Calculated properties

Q: What does HSE give for GaCu2Sr (R-3m, No. 166) (relaxed using the r2SCAN functional)?
A: The (ρ₀λ)_a, constant mean free path is 8.85 ×10⁻¹⁶ Ω m², the c-axis ρ₀λ figure of merit in the constant-mean-free-path approximation is 42.6 ×10⁻¹⁶ Ω m² and the product of bulk resistivity and electron mean free path ρ_0λ (constant λ, conductivity averaged over directions) is 12.0 ×10⁻¹⁶ Ω m².

Task: estimate the LAK on r²SCAN geometries result for an O atom (bonded to 3 In and 1 Ga; 2.98 Å from the defect) at interstitial H (charge -1; as H on metal; nearest metals Zn at 1.6 Å, In at 2.1 Å, Zn at 2.8 Å, In at 3.0 Å and Ga at 3.3 Å) in amorphous-phase InGaZnO4 (remark: such values missed their lab check; a learned potential made the glass; usually not the lowest form at this charge).
Answer: ¹⁷O quadrupole coupling C_Q (eQV_zz/h) 3.38 MHz

Task: estimate the DD-PBE0 on HSE06 geometries result for F on O's site next to a vacancy of Al in alpha-Al2O3 (R-3c) (charge 0, spin 1, about C1 symmetry, nucleus: Al with 6 O at 1.82 to 1.98 Å, 1.93 Å from the atom with the most spin).
Answer: ²⁷Al nuclear quadrupole coupling constant (NQCC) 3.20 MHz and net spin within the atom's Voronoi cell -0.007 electrons

Q: What does PBE0-D3(BJ)//ωB97X-D3(BJ) give for F⁻ formation from gaseous LuF2 by electron-induced ion-pair dissociation, leaving LuF⁺ (remark: not checked against measurements)?
A: The thermochemical threshold E_th(0 K) is 9.62 eV.